DFT results

With DD-r²SCAN, we obtain for a vacant aluminum site adjacent to calcium replacing aluminum in aluminum nitride (net spin 0 μB at charge 0 and 1 μB at charge -1) (remark: a lower electronic state was found; such values missed their lab check) an emission linewidth at 0 K for electron capture by the 0 charge state of 0.67 eV and a 0 K emission peak width (FWHM) for capture of a VBM hole by the -1 charge state of 0.61 eV. With hybrid DFT (HSE06), we obtain for carbon replacing oxygen adjacent to arsenic replacing silicon in quartz (silica) [P3_221] (net spin 0 μB at charge +1 and 1 μB at charge 0) (remark: it has rearranged away from the named sites; the same atoms are lower as another defect; such values missed their lab check) an emission linewidth at 0 K for electron capture by the +1 charge state of 0.67 eV and a 0 K emission peak width (FWHM) for capture of a VBM hole by the 0 charge state of 0.66 eV. With HISS, we obtain for a vacant sulfur site in tungstenite (tungsten disulfide) [P6_3/mmc] (net spin 0 μB at charge 0 and 1 μB at charge -1) (remark: such values missed their lab check) an emission linewidth at 0 K for electron capture by the 0 charge state of 0.11 eV and a 0 K emission peak width (FWHM) for capture of a VBM hole by the -1 charge state of 0.10 eV. With hybrid DFT (HSE06), we obtain for scandium replacing silicon adjacent to phosphorus replacing carbon in 4H-silicon carbide (on the quasi-cubic site of C and the quasi-cubic site of Si, net spin 1 μB at charge +1 and 0 μB at charge 0) (remark: such values missed their lab check) an emission linewidth at 0 K for electron capture by the +1 charge state of 0.41 eV. Calculations on carbon replacing oxygen in ordered Hf0.5Zr0.5O2 [Pc] (on the O site with 1 Hf + 2 Zr neighbours at a mean 2.11 Å, net spin 1 μB at charge +1 and 0 μB at charge 0, in a metastable form at charge +1) with HISS (remark: one charge is never the lowest (negative U); such values missed their lab check) yield an emission linewidth at 0 K for electron capture by the +1 charge state of 0.52 eV. Calculations on phosphorus replacing oxygen in β-gallium oxide (on the O site with 4 Ga neighbours at a mean 2.01 Å, net spin 0 μB at charge +5 and 1 μB at charge +4) with HISS (remark: it has rearranged away from the named sites; the same atoms are lower as another defect; one charge is never the lowest (negative U); an unsure charge correction; the host also self-traps holes; such values missed their lab check) yield a 0 K emission peak width (FWHM) for capture of a VBM hole by the +4 charge state of 0.55 eV. Calculations on a vacant zinc site adjacent to tungsten replacing indium in monoclinic IGZO [P2/m] (with its cations ordered, on the In site with 6 O neighbours at a mean 2.19 Å, net spin 0 μB at charge +1 and 1 μB at charge 0) with DD-r²SCAN (remark: such values missed their lab check) yield a 0 K emission peak width (FWHM) for capture of a VBM hole by the 0 charge state of 0.46 eV. With DD-r²SCAN, we obtain for the zirconium self-interstitial in monoclinic zirconia (net spin 1 μB at charge +1 and 0 μB at charge 0) (remark: the host also self-traps holes; such values missed their lab check) a 0 K emission peak width (FWHM) for capture of a VBM hole by the 0 charge state of 0.44 eV. With hybrid DFT (HSE06), we obtain for an interstitial hydrogen atom adjacent to silicon replacing hafnium in monoclinic hafnium oxide [P2_1/c] (net spin 0 μB at charge +1 and 1 μB at charge 0) (remark: one charge is never the lowest (negative U); one vibration describes it poorly; the host also self-traps holes; such values missed their lab check) a 0 K emission peak width (FWHM) for capture of a VBM hole by the 0 charge state of 0.51 eV. With HISS, we obtain for C on Si's site next to interstitial N in diamond cubic Si [Fd-3m] (net spin 0 μB at charge +1 and 1 μB at charge 0) (remark: such values missed their lab check) a 0 K emission peak width (FWHM) for capture of a VBM hole by the 0 charge state of 0.20 eV. With hybrid DFT (HSE06), we obtain for Fe on Ga's site next to a vacancy of Ga in wurtzite GaN [P63mc] (net spin 5 μB at charge -1 and 6 μB at charge -2) (remark: may be a broken-symmetry spin state; the spin is unsure; such values missed their lab check) an emission linewidth at 0 K for electron capture by the -1 charge state of 0.39 eV and a 0 K emission peak width (FWHM) for capture of a VBM hole by the -2 charge state of 0.37 eV. Calculations on a vacant indium site adjacent to tin replacing indium in bixbyite indium oxide [Ia-3] (on the In site with 6 O neighbours at a mean 2.18 Å and the In site with 6 O neighbours at a mean 2.19 Å, net spin 2 μB at charge +2 and 1 μB at charge +1) with DD-r²SCAN (remark: such values missed their lab check) yield an emission linewidth at 0 K for electron capture by the +2 charge state of 0.49 eV. Calculations on fluorine replacing oxygen in A-type lanthanum oxide (on the O site with 6 La neighbours at a mean 2.73 Å, net spin 0 μB at charge +1 and 1 μB at charge 0) with HISS (remark: the host also self-traps holes; such values missed their lab check) yield a 0 K emission peak width (FWHM) for capture of a VBM hole by the 0 charge state of 0.50 eV. Calculations on P on Si's site next to a vacancy of Si in zinc-blende SiGe [F-43m] (an ordered alloy, net spin 2 μB at charge -1 and 1 μB at charge -2) with DFT (r2SCAN) (remark: the same atoms are lower as another defect; the spin is unsure; such values missed their lab check) yield a 0 K emission peak width (FWHM) for capture of a VBM hole by the -2 charge state of 0.09 eV. With HISS, we obtain for Be on C's site next to O on C's site in C [Fd-3m] (net spin 1 μB at charge +1 and 0 μB at charge 0) (remark: such values missed their lab check) an emission linewidth at 0 K for electron capture by the +1 charge state of 0.55 eV. Calculations on a vacant boron site in h-boron nitride [P6_3/mmc] (net spin 1 μB at charge 0 and 2 μB at charge -1) with HISS (remark: may be a broken-symmetry spin state; such values missed their lab check) yield an emission linewidth at 0 K for electron capture by the 0 charge state of 0.52 eV and a 0 K emission peak width (FWHM) for capture of a VBM hole by the -1 charge state of 0.52 eV. Calculations on C on O's site in rutile SnO2 [P42/mnm] (net spin 1 μB at charge +5 and 0 μB at charge +4, in a metastable form at charge +4) with HISS (remark: it has rearranged away from the named sites; one charge is never the lowest (negative U); the same atoms are lower as another defect; an unsure charge correction; such values missed their lab check) yield an emission linewidth at 0 K for electron capture by the +5 charge state of 0.38 eV and a 0 K emission peak width (FWHM) for capture of a VBM hole by the +4 charge state of 0.48 eV. Calculations on titanium replacing boron in cubic boron arsenide (net spin 0 μB at charge +1 and 1 μB at charge 0, in a metastable form at charge 0) with hybrid DFT (HSE06) (remark: it has rearranged away from the named sites; such values missed their lab check) yield an emission linewidth at 0 K for electron capture by the +1 charge state of 0.08 eV and a 0 K emission peak width (FWHM) for capture of a VBM hole by the 0 charge state of 0.13 eV. With HISS, we obtain for bismuth replacing silicon in sinoite (disilicon dinitride oxide) (net spin 1 μB at charge 0 and 0 μB at charge -1) (remark: such values missed their lab check) an emission linewidth at 0 K for electron capture by the 0 charge state of 0.50 eV and a 0 K emission peak width (FWHM) for capture of a VBM hole by the -1 charge state of 0.52 eV. Calculations on ruthenium replacing cadmium in cadmium telluride (net spin 4 μB at charge 0 and 3 μB at charge -1) with DFT (r2SCAN) (remark: such values missed their lab check) yield an emission linewidth at 0 K for electron capture by the 0 charge state of 0.10 eV and a 0 K emission peak width (FWHM) for capture of a VBM hole by the -1 charge state of 0.10 eV. Calculations on a vacant phosphorus site in gallium phosphide (net spin 0 μB at charge +3 and 1 μB at charge +2) with DD-r²SCAN (remark: one charge is never the lowest (negative U); such values missed their lab check) yield an emission linewidth at 0 K for electron capture by the +3 charge state of 0.15 eV. With HISS, we obtain for an interstitial iron atom in corundum (alumina) (net spin 3 μB at charge +1 and 2 μB at charge 0) (remark: such values missed their lab check) a 0 K emission peak width (FWHM) for capture of a VBM hole by the 0 charge state of 0.79 eV. Calculations on zirconium replacing magnesium in magnesium oxide (net spin 0 μB at charge +2 and 1 μB at charge +1) with DD-r²SCAN (remark: such values missed their lab check) yield a 0 K emission peak width (FWHM) for capture of a VBM hole by the +1 charge state of 0.77 eV. Calculations on carbon replacing silicon adjacent to aluminum replacing silicon in beta-silicon nitride [P6_3/m] (net spin 1 μB at charge 0 and 0 μB at charge -1, in a metastable form at charge -1) with DD-r²SCAN (remark: such values missed their lab check) yield an emission linewidth at 0 K for electron capture by the 0 charge state of 0.68 eV and a 0 K emission peak width (FWHM) for capture of a VBM hole by the -1 charge state of 0.63 eV.